Computed values

Q: What does SevenNet-0 (machine-learned potential) give for a neutral Y vacancy in Y3ScO (Pm-3m) (35-atom cell, from the pure elements)?
A: The E_form is 1.40 eV.

Q: What does DFT-HSE06 give for Ca3Ni4Si4N3 (I4/mmm)?
A: The ΔH_f is -0.84 eV/atom.